Calculated properties

Q: What does PET-OMat-S (machine-learned potential) give for the Al-Ni-Pt compound AlNiPt₂ (space group P4/mmm) (remark: doubtful: the cell and its end members may not have kept one structure)?
A: The alloy formation enthalpy from the P4/mmm parent compounds NiPt and AlPt is -158.9 meV/atom.

Q: What does PBEsol give for AlNi3Pt4 (space group I4/mmm) (remark: doubtful: the cell and its end members may not have kept one structure)?
A: The alloy formation enthalpy from the P4/mmm parent compounds NiPt and AlPt is -76.04 meV/atom.